Q: What does PBE give for Heusler YPd₂Pb?
A: The ΔEf is -0.69 eV per atom.

Task: estimate the PBE0 result for Tl2GeF6 [P-3m1].
Answer: ΔEf -2.36 eV per atom

Q: What does r2SCAN+U give for NaYVO₄ [P4/nmm, No. 129]?
A: The ΔEf is -2.92 eV per atom.

Q: What does r2SCAN give for Y₂Mg₃Sb₄ [P3̄m1, No. 164]?
A: The ΔEf is -0.86 eV per atom.

Task: estimate the PBE result for Dy₂Ni₃B₆ [Cmmm, No. 65].
Answer: ΔEf -0.57 eV per atom

Q: What does r2SCAN give for PmLuO₃ [Cm, No. 8]?
A: The ΔEf is -3.75 eV per atom.

Task: estimate the r2SCAN result for BaGaSn [P6₃mc, No. 186].
Answer: ΔEf -0.67 eV per atom

Q: What does r2SCAN give for Li₃Al₂H₈(BH₄) [P2₁/c, No. 14]?
A: The ΔEf is -0.23 eV per atom.

Task: estimate the r2SCAN result for CsLuTa₂O₇ [R3, No. 146].
Answer: ΔEf -3.08 eV per atom

Q: What does r2SCAN give for KCu2ClF5 [Cc]?
A: The ΔEf is -1.89 eV per atom.

Task: estimate the r2SCAN result for TiNi₂Si₂ [I4/mmm, No. 139].
Answer: ΔEf -0.65 eV per atom

Task: estimate the r2SCAN+rVV10 result for Ni₁₀Bi₁₁ [C2/m, No. 12].
Answer: ΔEf 0.02 eV per atom

Task: estimate the r2SCAN result for CsBrF [I4/mmm, No. 139].
Answer: ΔEf -1.97 eV per atom

Task: estimate the r2SCAN+rVV10 result for Cs₃IO₄ [Imm2, No. 44].
Answer: ΔEf -1.30 eV per atom

Q: What does r2SCAN+U give for Rb₂Fe₂O₅ [I2₁3, No. 199]?
A: The ΔEf is -1.39 eV per atom.

Q: What does r2SCAN give for CaWMoO₇ [Pma2, No. 28]?
A: The ΔEf is -2.49 eV per atom.